Simulation summary

At the binary-encounter-Bethe (BEB) theory on G0W0 levels//ωB97X-D3(BJ) level, gaseous SbH2Br (name: bromodihydridoantimony) (remark: not checked against measurements) shows a ⟨σ$_{ion}$ v⟩ for Maxwellian electrons at kT_e = 2 eV of 4.2e-16 m³/s, a ⟨σ$_{ion}$ v⟩ for Maxwellian electrons at kT_e = 3 eV of 3.3e-15 m³/s, a ⟨σ$_{ion}$ v⟩ for Maxwellian electrons at kT_e = 5 eV of 1.9e-14 m³/s and a ⟨σ$_{ion}$ v⟩ for Maxwellian electrons at kT_e = 10 eV of 8.8e-14 m³/s.

At the binary-encounter-Bethe (BEB) theory on G0W0 levels//ωB97X-D3(BJ) level, gaseous RuS (name: ruthenium monosulfide) (remark: not checked against measurements) shows a ⟨σ$_{ion}$ v⟩ for Maxwellian electrons at kT_e = 2 eV of 1e-15 m³/s, a ⟨σ$_{ion}$ v⟩ for Maxwellian electrons at kT_e = 3 eV of 5.9e-15 m³/s, a ⟨σ$_{ion}$ v⟩ for Maxwellian electrons at kT_e = 5 eV of 2.8e-14 m³/s and a ⟨σ$_{ion}$ v⟩ for Maxwellian electrons at kT_e = 10 eV of 1.1e-13 m³/s.

According to binary-encounter-Bethe (BEB) theory on G0W0 levels//ωB97X-D3(BJ), gaseous NiPr (name: isopropylnitrene) (remark: not checked against measurements) has a ⟨σ$_{ion}$ v⟩ for Maxwellian electrons at kT_e = 2 eV of 1.3e-16 m³/s, a ⟨σ$_{ion}$ v⟩ for Maxwellian electrons at kT_e = 3 eV of 1.3e-15 m³/s, a ⟨σ$_{ion}$ v⟩ for Maxwellian electrons at kT_e = 5 eV of 1.1e-14 m³/s and a ⟨σ$_{ion}$ v⟩ for Maxwellian electrons at kT_e = 10 eV of 6.3e-14 m³/s.

At the binary-encounter-Bethe (BEB) theory on G0W0 levels//ωB97X-D3(BJ) level, gaseous C2F (name: fluoroethynyl radical) (remark: not checked against measurements) shows a ⟨σ$_{ion}$ v⟩ for Maxwellian electrons at kT_e = 2 eV of 6.8e-17 m³/s, a ⟨σ$_{ion}$ v⟩ for Maxwellian electrons at kT_e = 3 eV of 6.7e-16 m³/s, a ⟨σ$_{ion}$ v⟩ for Maxwellian electrons at kT_e = 5 eV of 4.9e-15 m³/s and a ⟨σ$_{ion}$ v⟩ for Maxwellian electrons at kT_e = 10 eV of 2.8e-14 m³/s.

At the binary-encounter-Bethe (BEB) theory on G0W0 levels//ωB97X-D3(BJ) level, gaseous In(vinyl)3 (name: trivinylindium) (remark: not checked against measurements) shows a ⟨σ$_{ion}$ v⟩ for Maxwellian electrons at kT_e = 2 eV of 7e-16 m³/s, a ⟨σ$_{ion}$ v⟩ for Maxwellian electrons at kT_e = 3 eV of 5.2e-15 m³/s, a ⟨σ$_{ion}$ v⟩ for Maxwellian electrons at kT_e = 5 eV of 3.1e-14 m³/s and a ⟨σ$_{ion}$ v⟩ for Maxwellian electrons at kT_e = 10 eV of 1.5e-13 m³/s.

According to binary-encounter-Bethe (BEB) theory on Hartree-Fock orbitals with an ωB97M-V threshold, gaseous Co(CO)2(NO)(PH3) (name: dicarbonyl(nitrosyl)(phosphine)cobalt) (remark: not checked against measurements; its ionization threshold is unsure; spin-contaminated) has a ⟨σ$_{ion}$ v⟩ for Maxwellian electrons at kT_e = 2 eV of 5.3e-16 m³/s, a ⟨σ$_{ion}$ v⟩ for Maxwellian electrons at kT_e = 3 eV of 3e-15 m³/s, a ⟨σ$_{ion}$ v⟩ for Maxwellian electrons at kT_e = 5 eV of 1.6e-14 m³/s and a ⟨σ$_{ion}$ v⟩ for Maxwellian electrons at kT_e = 10 eV of 8.3e-14 m³/s.

According to binary-encounter-Bethe (BEB) theory on Hartree-Fock orbitals with an ωB97M-V threshold, gaseous GaH2(OEt) (name: ethoxodihydridogallium) (remark: not checked against measurements) has a ⟨σ$_{ion}$ v⟩ for Maxwellian electrons at kT_e = 2 eV of 1.8e-16 m³/s and a ⟨σ$_{ion}$ v⟩ for Maxwellian electrons at kT_e = 3 eV of 1.6e-15 m³/s.

At the binary-encounter-Bethe (BEB) theory on G0W0 levels//ωB97X-D3(BJ) level, gaseous HfCl4(OMe2) (name: tetrachloro(dimethyl ether)hafnium) (remark: not checked against measurements) shows a ⟨σ$_{ion}$ v⟩ for Maxwellian electrons at kT_e = 2 eV of 4.3e-16 m³/s, a ⟨σ$_{ion}$ v⟩ for Maxwellian electrons at kT_e = 3 eV of 4.3e-15 m³/s, a ⟨σ$_{ion}$ v⟩ for Maxwellian electrons at kT_e = 5 eV of 3.2e-14 m³/s and a ⟨σ$_{ion}$ v⟩ for Maxwellian electrons at kT_e = 10 eV of 1.7e-13 m³/s.

At the binary-encounter-Bethe (BEB) theory on G0W0 levels//ωB97X-D3(BJ) level, gaseous Si(OH)4 (name: tetrahydroxysilane) (remark: not checked against measurements) shows a ⟨σ$_{ion}$ v⟩ for Maxwellian electrons at kT_e = 2 eV of 8.3e-17 m³/s, a ⟨σ$_{ion}$ v⟩ for Maxwellian electrons at kT_e = 3 eV of 1e-15 m³/s, a ⟨σ$_{ion}$ v⟩ for Maxwellian electrons at kT_e = 5 eV of 8.7e-15 m³/s and a ⟨σ$_{ion}$ v⟩ for Maxwellian electrons at kT_e = 10 eV of 5.6e-14 m³/s.

According to binary-encounter-Bethe (BEB) theory on G0W0 levels//ωB97X-D3(BJ), gaseous HfF4(NCMe) (name: (acetonitrile)tetrafluorohafnium) (remark: not checked against measurements) has a ⟨σ$_{ion}$ v⟩ for Maxwellian electrons at kT_e = 2 eV of 6.1e-17 m³/s, a ⟨σ$_{ion}$ v⟩ for Maxwellian electrons at kT_e = 3 eV of 9.3e-16 m³/s, a ⟨σ$_{ion}$ v⟩ for Maxwellian electrons at kT_e = 5 eV of 9.6e-15 m³/s and a ⟨σ$_{ion}$ v⟩ for Maxwellian electrons at kT_e = 10 eV of 6.9e-14 m³/s.

At the binary-encounter-Bethe (BEB) theory on G0W0 levels//ωB97X-D3(BJ) level, gaseous AlH2(NCO) (name: dihydrido(isocyanato)aluminium) (remark: not checked against measurements) shows a ⟨σ$_{ion}$ v⟩ for Maxwellian electrons at kT_e = 2 eV of 1.3e-16 m³/s, a ⟨σ$_{ion}$ v⟩ for Maxwellian electrons at kT_e = 3 eV of 1.3e-15 m³/s, a ⟨σ$_{ion}$ v⟩ for Maxwellian electrons at kT_e = 5 eV of 9.5e-15 m³/s and a ⟨σ$_{ion}$ v⟩ for Maxwellian electrons at kT_e = 10 eV of 5.4e-14 m³/s.

At the binary-encounter-Bethe (BEB) theory on G0W0 levels//ωB97X-D3(BJ) level, gaseous SiH3(SMe) (name: (methanethiolato)silane) (remark: not checked against measurements) shows a ⟨σ$_{ion}$ v⟩ for Maxwellian electrons at kT_e = 2 eV of 3.6e-16 m³/s, a ⟨σ$_{ion}$ v⟩ for Maxwellian electrons at kT_e = 3 eV of 2.9e-15 m³/s, a ⟨σ$_{ion}$ v⟩ for Maxwellian electrons at kT_e = 5 eV of 1.8e-14 m³/s and a ⟨σ$_{ion}$ v⟩ for Maxwellian electrons at kT_e = 10 eV of 9e-14 m³/s.

According to binary-encounter-Bethe (BEB) theory on G0W0 levels//ωB97X-D3(BJ), gaseous ZrEtCl (name: chloro(ethyl)zirconium) (remark: not checked against measurements; a ground state's spin is unsure) has a ⟨σ$_{ion}$ v⟩ for Maxwellian electrons at kT_e = 2 eV of 1.7e-15 m³/s, a ⟨σ$_{ion}$ v⟩ for Maxwellian electrons at kT_e = 3 eV of 8.1e-15 m³/s, a ⟨σ$_{ion}$ v⟩ for Maxwellian electrons at kT_e = 5 eV of 3.6e-14 m³/s and a ⟨σ$_{ion}$ v⟩ for Maxwellian electrons at kT_e = 10 eV of 1.4e-13 m³/s.

According to binary-encounter-Bethe (BEB) theory on G0W0 levels//ωB97X-D3(BJ), gaseous MnCp(CO)2(OH2) (name: aquadicarbonyl(cyclopentadienyl)manganese) (remark: not checked against measurements) has a ⟨σ$_{ion}$ v⟩ for Maxwellian electrons at kT_e = 2 eV of 1.3e-15 m³/s, a ⟨σ$_{ion}$ v⟩ for Maxwellian electrons at kT_e = 3 eV of 7.3e-15 m³/s, a ⟨σ$_{ion}$ v⟩ for Maxwellian electrons at kT_e = 5 eV of 3.7e-14 m³/s and a ⟨σ$_{ion}$ v⟩ for Maxwellian electrons at kT_e = 10 eV of 1.8e-13 m³/s.

At the binary-encounter-Bethe (BEB) theory on G0W0 levels//ωB97X-D3(BJ) level, gaseous RuHF (name: fluorohydridoruthenium) (remark: not checked against measurements; a ground state's spin is unsure) shows a ⟨σ$_{ion}$ v⟩ for Maxwellian electrons at kT_e = 2 eV of 1.8e-16 m³/s, a ⟨σ$_{ion}$ v⟩ for Maxwellian electrons at kT_e = 3 eV of 1.5e-15 m³/s, a ⟨σ$_{ion}$ v⟩ for Maxwellian electrons at kT_e = 5 eV of 9.9e-15 m³/s and a ⟨σ$_{ion}$ v⟩ for Maxwellian electrons at kT_e = 10 eV of 5e-14 m³/s.

According to binary-encounter-Bethe (BEB) theory on G0W0 levels//ωB97X-D3(BJ), gaseous VO(OEt)3 (name: triethoxooxovanadium) (remark: not checked against measurements) has a ⟨σ$_{ion}$ v⟩ for Maxwellian electrons at kT_e = 2 eV of 4.3e-16 m³/s, a ⟨σ$_{ion}$ v⟩ for Maxwellian electrons at kT_e = 3 eV of 4.1e-15 m³/s, a ⟨σ$_{ion}$ v⟩ for Maxwellian electrons at kT_e = 5 eV of 3e-14 m³/s and a ⟨σ$_{ion}$ v⟩ for Maxwellian electrons at kT_e = 10 eV of 1.7e-13 m³/s.

At the binary-encounter-Bethe (BEB) theory on G0W0 levels//ωB97X-D3(BJ) level, gaseous Co(acac)(C4H6) (name: (acetylacetonato)(butadiene)cobalt) (remark: not checked against measurements; spin-contaminated) shows a ⟨σ$_{ion}$ v⟩ for Maxwellian electrons at kT_e = 2 eV of 1.1e-15 m³/s, a ⟨σ$_{ion}$ v⟩ for Maxwellian electrons at kT_e = 3 eV of 7.3e-15 m³/s, a ⟨σ$_{ion}$ v⟩ for Maxwellian electrons at kT_e = 5 eV of 4.2e-14 m³/s and a ⟨σ$_{ion}$ v⟩ for Maxwellian electrons at kT_e = 10 eV of 2.1e-13 m³/s.

According to binary-encounter-Bethe (BEB) theory on G0W0 levels//ωB97X-D3(BJ), gaseous GeMeCl2 (name: dichloro(methyl)germanium) (remark: not checked against measurements) has a ⟨σ$_{ion}$ v⟩ for Maxwellian electrons at kT_e = 2 eV of 3.4e-16 m³/s, a ⟨σ$_{ion}$ v⟩ for Maxwellian electrons at kT_e = 3 eV of 2.9e-15 m³/s, a ⟨σ$_{ion}$ v⟩ for Maxwellian electrons at kT_e = 5 eV of 1.9e-14 m³/s and a ⟨σ$_{ion}$ v⟩ for Maxwellian electrons at kT_e = 10 eV of 1e-13 m³/s.

At the binary-encounter-Bethe (BEB) theory on G0W0 levels//ωB97X-D3(BJ) level, gaseous Ru(CO)3(PH3) (name: tricarbonyl(phosphine)ruthenium) (remark: not checked against measurements) shows a ⟨σ$_{ion}$ v⟩ for Maxwellian electrons at kT_e = 2 eV of 1.1e-15 m³/s, a ⟨σ$_{ion}$ v⟩ for Maxwellian electrons at kT_e = 3 eV of 6.5e-15 m³/s, a ⟨σ$_{ion}$ v⟩ for Maxwellian electrons at kT_e = 5 eV of 3.3e-14 m³/s and a ⟨σ$_{ion}$ v⟩ for Maxwellian electrons at kT_e = 10 eV of 1.5e-13 m³/s.

According to binary-encounter-Bethe (BEB) theory on G0W0 levels//ωB97X-D3(BJ), gaseous ZrF2(OH)2 (name: difluorodihydroxozirconium) (remark: not checked against measurements) has a ⟨σ$_{ion}$ v⟩ for Maxwellian electrons at kT_e = 2 eV of 7.9e-17 m³/s, a ⟨σ$_{ion}$ v⟩ for Maxwellian electrons at kT_e = 3 eV of 9.7e-16 m³/s, a ⟨σ$_{ion}$ v⟩ for Maxwellian electrons at kT_e = 5 eV of 8.5e-15 m³/s and a ⟨σ$_{ion}$ v⟩ for Maxwellian electrons at kT_e = 10 eV of 5.4e-14 m³/s.

According to binary-encounter-Bethe (BEB) theory on G0W0 levels//ωB97X-D3(BJ), gaseous ScH (name: scandium monohydride) (remark: not checked against measurements; a ground state's spin is unsure; spin-contaminated) has a ⟨σ$_{ion}$ v⟩ for Maxwellian electrons at kT_e = 2 eV of 1.7e-15 m³/s, a ⟨σ$_{ion}$ v⟩ for Maxwellian electrons at kT_e = 3 eV of 6.9e-15 m³/s, a ⟨σ$_{ion}$ v⟩ for Maxwellian electrons at kT_e = 5 eV of 2.4e-14 m³/s and a ⟨σ$_{ion}$ v⟩ for Maxwellian electrons at kT_e = 10 eV of 7.4e-14 m³/s.

According to binary-encounter-Bethe (BEB) theory on G0W0 levels//ωB97X-D3(BJ), gaseous BH3(NH3) (name: amminetrihydridoboron) (remark: not checked against measurements) has a ⟨σ$_{ion}$ v⟩ for Maxwellian electrons at kT_e = 2 eV of 1.8e-16 m³/s, a ⟨σ$_{ion}$ v⟩ for Maxwellian electrons at kT_e = 3 eV of 1.5e-15 m³/s, a ⟨σ$_{ion}$ v⟩ for Maxwellian electrons at kT_e = 5 eV of 1e-14 m³/s and a ⟨σ$_{ion}$ v⟩ for Maxwellian electrons at kT_e = 10 eV of 5e-14 m³/s.

At the binary-encounter-Bethe (BEB) theory on Hartree-Fock orbitals with an ωB97M-V threshold level, gaseous TiOBr (name: bromooxotitanium) (remark: not checked against measurements; its ionization threshold is unsure) shows a ⟨σ$_{ion}$ v⟩ for Maxwellian electrons at kT_e = 2 eV of 2.9e-16 m³/s.

At the binary-encounter-Bethe (BEB) theory on G0W0 levels//ωB97X-D3(BJ) level, gaseous RuCp(CO)2 (name: dicarbonyl(cyclopentadienyl)ruthenium) (remark: not checked against measurements) shows a ⟨σ$_{ion}$ v⟩ for Maxwellian electrons at kT_e = 2 eV of 1.1e-15 m³/s, a ⟨σ$_{ion}$ v⟩ for Maxwellian electrons at kT_e = 3 eV of 6.9e-15 m³/s, a ⟨σ$_{ion}$ v⟩ for Maxwellian electrons at kT_e = 5 eV of 3.7e-14 m³/s and a ⟨σ$_{ion}$ v⟩ for Maxwellian electrons at kT_e = 10 eV of 1.7e-13 m³/s.

At the binary-encounter-Bethe (BEB) theory on G0W0 levels//ωB97X-D3(BJ) level, gaseous SnH3(NHtBu) (name: (tert-butylamido)trihydridotin) (remark: not checked against measurements) shows a ⟨σ$_{ion}$ v⟩ for Maxwellian electrons at kT_e = 2 eV of 5e-16 m³/s, a ⟨σ$_{ion}$ v⟩ for Maxwellian electrons at kT_e = 3 eV of 4.1e-15 m³/s, a ⟨σ$_{ion}$ v⟩ for Maxwellian electrons at kT_e = 5 eV of 2.7e-14 m³/s and a ⟨σ$_{ion}$ v⟩ for Maxwellian electrons at kT_e = 10 eV of 1.4e-13 m³/s.

At the binary-encounter-Bethe (BEB) theory on G0W0 levels//ωB97X-D3(BJ) level, gaseous GaMe(NHMe) (name: methyl(methylamido)gallium) (remark: not checked against measurements) shows a ⟨σ$_{ion}$ v⟩ for Maxwellian electrons at kT_e = 2 eV of 6.7e-16 m³/s, a ⟨σ$_{ion}$ v⟩ for Maxwellian electrons at kT_e = 3 eV of 4e-15 m³/s, a ⟨σ$_{ion}$ v⟩ for Maxwellian electrons at kT_e = 5 eV of 2.1e-14 m³/s and a ⟨σ$_{ion}$ v⟩ for Maxwellian electrons at kT_e = 10 eV of 9.5e-14 m³/s.

At the binary-encounter-Bethe (BEB) theory on G0W0 levels//ωB97X-D3(BJ) level, gaseous Zn(CF3) (name: (trifluoromethyl)zinc) (remark: not checked against measurements) shows a ⟨σ$_{ion}$ v⟩ for Maxwellian electrons at kT_e = 2 eV of 1.9e-16 m³/s, a ⟨σ$_{ion}$ v⟩ for Maxwellian electrons at kT_e = 3 eV of 1.3e-15 m³/s, a ⟨σ$_{ion}$ v⟩ for Maxwellian electrons at kT_e = 5 eV of 8.1e-15 m³/s and a ⟨σ$_{ion}$ v⟩ for Maxwellian electrons at kT_e = 10 eV of 4.5e-14 m³/s.

According to binary-encounter-Bethe (BEB) theory on G0W0 levels//ωB97X-D3(BJ), gaseous SnF2 (name: tin difluoride) (remark: not checked against measurements) has a ⟨σ$_{ion}$ v⟩ for Maxwellian electrons at kT_e = 2 eV of 6.6e-17 m³/s, a ⟨σ$_{ion}$ v⟩ for Maxwellian electrons at kT_e = 3 eV of 7.1e-16 m³/s, a ⟨σ$_{ion}$ v⟩ for Maxwellian electrons at kT_e = 5 eV of 5.7e-15 m³/s and a ⟨σ$_{ion}$ v⟩ for Maxwellian electrons at kT_e = 10 eV of 3.4e-14 m³/s.

According to binary-encounter-Bethe (BEB) theory on G0W0 levels//ωB97X-D3(BJ), gaseous NbF4(NHMe) (name: tetrafluoro(methylamido)niobium) (remark: not checked against measurements) has a ⟨σ$_{ion}$ v⟩ for Maxwellian electrons at kT_e = 2 eV of 1e-16 m³/s, a ⟨σ$_{ion}$ v⟩ for Maxwellian electrons at kT_e = 3 eV of 1.2e-15 m³/s, a ⟨σ$_{ion}$ v⟩ for Maxwellian electrons at kT_e = 5 eV of 1e-14 m³/s and a ⟨σ$_{ion}$ v⟩ for Maxwellian electrons at kT_e = 10 eV of 6.9e-14 m³/s.

According to binary-encounter-Bethe (BEB) theory on G0W0 levels//ωB97X-D3(BJ), gaseous SbMe2(SMe) (name: (methanethiolato)dimethylantimony) (remark: not checked against measurements) has a ⟨σ$_{ion}$ v⟩ for Maxwellian electrons at kT_e = 2 eV of 9.6e-16 m³/s, a ⟨σ$_{ion}$ v⟩ for Maxwellian electrons at kT_e = 3 eV of 6.3e-15 m³/s, a ⟨σ$_{ion}$ v⟩ for Maxwellian electrons at kT_e = 5 eV of 3.5e-14 m³/s and a ⟨σ$_{ion}$ v⟩ for Maxwellian electrons at kT_e = 10 eV of 1.6e-13 m³/s.

At the binary-encounter-Bethe (BEB) theory on G0W0 levels//ωB97X-D3(BJ) level, gaseous PtF2 (name: platinum difluoride) (remark: not checked against measurements) shows a ⟨σ$_{ion}$ v⟩ for Maxwellian electrons at kT_e = 2 eV of 8.7e-17 m³/s, a ⟨σ$_{ion}$ v⟩ for Maxwellian electrons at kT_e = 3 eV of 9.3e-16 m³/s, a ⟨σ$_{ion}$ v⟩ for Maxwellian electrons at kT_e = 5 eV of 7.4e-15 m³/s and a ⟨σ$_{ion}$ v⟩ for Maxwellian electrons at kT_e = 10 eV of 4.5e-14 m³/s.

At the binary-encounter-Bethe (BEB) theory on Hartree-Fock orbitals with an ωB97M-V threshold level, gaseous LuOF (name: fluorooxolutetium) (remark: not checked against measurements) shows a ⟨σ$_{ion}$ v⟩ for Maxwellian electrons at kT_e = 2 eV of 2.7e-16 m³/s, a ⟨σ$_{ion}$ v⟩ for Maxwellian electrons at kT_e = 3 eV of 1.9e-15 m³/s, a ⟨σ$_{ion}$ v⟩ for Maxwellian electrons at kT_e = 5 eV of 1e-14 m³/s and a ⟨σ$_{ion}$ v⟩ for Maxwellian electrons at kT_e = 10 eV of 4.9e-14 m³/s.